First-principles data

[DFT (PBEsol)] monoclinic SnSi4Ge5 in Cm, neutral Si vacancy (site 2 of 2), 30-atom supercell: mean outward relaxation of the nearest neighbours around the defect = -0.352 Å, max. displacement of host atoms = 0.657 Å
[Stillinger-Weber (force field)] monoclinic Cd6SeS5 in Cm: transverse sound velocity vt of the polycrystalline aggregate = 2.816 km/s, θD from elastic constants = 316.3 K